First-principles data

PBEsol ΔSCF on r2SCAN+rVV10 geometries run on Si-terminated bare CoSi2(111) surface (outermost trilayer Si-Co-Si), surface Si atom (bonded to 3 Co and 2 Si, and to F of the adsorbate; 0.1 Å above the adsorbate-free surface's top heavy atom; one of 2 alike) beside reacted SF6 (split into F3S (on Co) and 3 × F (on Si)), areal coverage of 0.91 per square nanometer (remark: its lab check passed, but had no case like this; other products may be lower) finished: BE(Si 2p3/2) relative to the Fermi edge with single-line experimental calibration = 100.19 eV, XPS chemical shift of Si 2p3/2 from the substrate component = 0.61 eV
DFT-r2SCAN run on cubic Si (space group Fd-3m), brittle cleavage along a (111) sheet of As solutes occupying Si lattice sites, Γ_As = 1.95 nm⁻² (1 per 4 primitive 2D cells), cell charge q = 0, cleaved between atomic planes spaced by 2.36 Å (remark: on a k-mesh that may miss the band edges) finished: calculated Eg with the two halves rigidly pulled apart by 2.2 Å = 0.36 eV
DFT-r2SCAN run on Mo(110)/monoclinic HfO2(010)/Mo(110) with an excess of 5.6 O atoms nm⁻², Mo atom (bonded to 2 O at 2.04 to 2.22 Å and 8 Mo at 2.58 to 3.25 Å; in the electrode's outer plane) in a stack (remark: one small model of the interface) finished: net atomic charge of Mo from Bader analysis of the ground state = 0.52 e
RPBE on rescaled PBEsol geometries run on Al (space group Fm-3m), step along [011] on the (100) surface, unreconstructed, one layer high, from the vicinal (7 -1 1) surface with terraces 9.9 Å wide (remark: such dipoles came out smaller than the few measured ones) finished: electric dipole moment of one repeat length of step (positive for work function change ΔΦ < 0) = 0.037 D